Crystal & System & Method & NQCC of ¹¹⁵In [MHz] & net spin within the atom's Voronoi cell [electrons] \\
\hline
cubic indium oxide & Mn on the In site (Mn$_{In}$), charge 0, spin 2, on the In site with 6 O at a mean 2.19 Å, about C2 symmetry, nucleus: In with 6 O at 2.14 to 2.20 Å, 3.39 Å from the atom with the most spin, mean of 2 alike & PBEsol on HSE06 geometries & 150 & 0.006 \\